| Compound | Space group | Method | Result | measured |
|---|---|---|---|---|
| T′-La2PdO4 | - | r2SCAN | D_calc 7.16 g cm⁻³; formation energy with respect to competing phases 41 meV per atom; cohesion energy 6.14 eV/atom | density = 7.177 g/cm³ (powder, X-ray) |
| MnRhPo | #216 | r2SCAN | D_calc 9.71 g cm⁻³; formation energy with respect to competing phases 101 meV per atom; cohesion energy 3.86 eV/atom; density of states at the Fermi energy 0.39 per eV per atom | - |
| BiTa3O9 | #62 | r2SCAN | D_calc 9.42 g cm⁻³; formation energy with respect to competing phases 17 meV per atom; cohesion energy 6.75 eV/atom | - |
| Ag2WO4 | #58 | r2SCAN | D_calc 8.12 g cm⁻³; formation energy with respect to competing phases -7 meV per atom; cohesion energy 4.99 eV/atom | Ag2WO4 (high-temperature, Pnn2): density = 7.88 g/cm³ |
| NaHf8BeTe4 | I-4 | r²SCAN+rVV10 | D_calc 9.24 g cm⁻³; formation energy with respect to competing phases 187 meV per atom; cohesion energy 5.29 eV/atom; density of states at the Fermi energy 0.49 per eV per atom | - |
| Mg3WO6 | #148 | r2SCAN | D_calc 5.61 g cm⁻³; formation energy with respect to competing phases 26 meV per atom; cohesion energy 5.77 eV/atom | - |
| Ti2Os3Si | Immm | r2SCAN | D_calc 13.84 g cm⁻³; cohesion energy 7.12 eV/atom; density of states at the Fermi energy 0.073 per eV per atom | - |
| CoNi2 | P-3m1 | OFR2 | D_calc 9.36 g cm⁻³; density of states at the Fermi energy 1.09 per eV per atom | - |